Calculated properties

Compound; Symmetry; Case; Theory; Remark; Result
Au2 Mo1 O4; Fd-3m; -; MGGAC; -; average electron effective mass 1.24 m_e
Ca1 Rh3 Sn2; P6/mmm; -; GGA-PBEsol; doubtful; DOS near EF (about ±0.2 eV) 0.413 states/eV per atom
Cd1 Cu2 In2 Se5; Cm; under biaxial strain of +0.8% in the (001) plane; HSE; -; calculated electronic band gap 0.63 eV
Co1 Ge1 Rh1 Ti1; R3m; -; GGA-PBEsol; -; "cell length a 4.207 angstrom; lattice constant c 10.27 angstrom; density ρ 8.940 g/cm^3; avg. NN distance rNN 2.553 angstrom; shortest Co nearest-neighbour distance 2.543 angstrom; distance from cobalt to the furthest atom in its first coordination sphere 2.587 angstrom"